compound & symmetry & method & result \\
\hline
tetragonal VBO$_4$ & I4$_1$/amd, no. 141 & r2SCAN & net spin moment 0.00 μB/atom \\
V7Mn8Si & R3m & PBEsol+DMFT at 600 K with a fixed double counting, paramagnetic & E$_g$ (DMFT, paramagnetic) 0.0 eV; largest instantaneous local magnetic moment along one axis from DMFT 3.38 Bohr magnetons; largest PM-state long-lived site magnetic moment along one axis calculated with DMFT 3.07 Bohr magnetons \\
tetragonal TiV$_2$C & P4/nmm, no. 129 & r2SCAN & rigidity modulus 88 GPa; tensile modulus 227 GPa \\
monoclinic BiV$_3$O$_6$ & P2$_1$/c, no. 14 & r2SCAN+U+rVV10 & calculated VBM–CBM gap 1.07 eV \\